AlEt3 adsorbed on bare Pt(111), coverage 0.94 per nm², intact
functional: vdW-DF2
remark: at best metastable, as a reacted form is lower in r2SCAN+rVV10
shortest Al(adsorbate)-Pt(surface) bond length: 2.75 angstrom